HSE06 gives KCN5O2 (space group Cc) a K–neighbour distance averaged over the 8 closest atoms of 3.019 Å.